Calculated properties

With PBEsol+DMFT, we obtain for Se at the O position (site 4 of 4) in FeNaSO4F in P-1 (site fraction 1/16) a maximum dynamically screened moment of a d shell in the paramagnetic state of 3.892 μB and a largest instantaneous d-shell magnetic moment of 3.906 μB.
With DFT-PBEsol, we obtain for Ti3NSe(1 1 0) surface in Cmcm (12.2 Å thin film) a workfunction of 3.60 eV.
Calculations on a neutral vacant Te site (site 2 of 4) in Mo3TiTe8 in Cm (calculated in a cell of 24 atoms) with DFT (LDA) yield a density of states within about 0.4 eV of the Fermi energy of 0.595 states/eV per atom.
Calculations on a neutral Mo interstitial in CoMoGe4 in Pmc2_1 (calculated in a cell of 24 atoms) with DFT-HSE06 yield a density of states within about 0.4 eV of the Fermi energy of 0.264 states/eV per atom.
Calculations on Zn substituting for Cu in Co4NiCu in P-6 (1 in 6) with DFT-r2SCAN (remark: doubtful) yield a net spin magnetization integrated over the cell of 47.71 μB.
With DFT-r2SCAN, we obtain for ordered RuGe0.2Si0.8(1 1 0) surface in P4/mmm (8.3 Å thin film) a density of states within about 0.2 eV of the Fermi energy of 0.374 states/eV per atom.
With DFT (LDA), we obtain for a neutral Cu interstitial defect in MnSb4Se7 in C2/m (calculated in a cell of 36 atoms) (remark: not the ground state; doubtful: the moment doesn't fit the electron count, so bands are partly filled on this k-mesh) a net spin magnetization integrated over the cell of 14.49 μB and a largest local spin magnetic moment μ_spin of 4.633 μB.
With DFT-PBEsol, we obtain for CoRuMgGe(1 1 0) surface in F-43m (18.8 Å thin film) a workfunction of 4.30 eV.
With optB88-vdW, we obtain for 4Hb-TaS2 a density of states within about 0.4 eV of the Fermi energy of 0.535 states/eV per atom.
With HISS, we obtain for AgYS2(0 0 1) surface in P-42_1m (16.3 Å thin film) an ionization potential of 6.05 eV.
With DFT-PBEsol, we obtain for Ra2AuO3 in Immm a min. optical phonon freq. at Γ (imag. as negative) of 63.67 1/cm.
With LAK, we obtain for AgTl5O2S in P4/mmm a density of states within about 0.4 eV of the Fermi energy of 0.147 states/eV per atom.